Calculated properties

[DFT (PBEsol)] tetragonal RbCl2F (No. 123): C11 = 28.76 GPa, C12 = 11.85 GPa, C13 = 5.90 GPa, C33 = 90.05 GPa, C44 = -0.11 GPa
[DFT (PBEsol)] orthorhombic ordered K0.75Na0.25Cl (No. 65): formation enthalpy = -1.95 eV/atom
[MGGAC] tetragonal LaYCu2O2Te2 (No. 99): computed minimum direct band gap = 1.992 eV
[BEEF-vdW] rhombohedral Li3MoSe3F3 (No. 146): electronic density of states near the Fermi level (within about 0.2 eV) = 0.060 states/eV per atom